Computed values

compound	symmetry	theory	calculated band gap [eV]
rhombohedral Sr2MgCdAs2Te	R3m, rhombohedral	G0W0 with spin-orbit coupling	1.65
trigonal Ca2Hf7O16	P-31c, trigonal	r²SCAN	4.87
monoclinic ordered TaGa2.5Al0.5	P21, monoclinic	HSE	0.00
triclinic Cs8Hf2Zr2Ti11GeO35Te	P1, triclinic	r²SCAN	2.53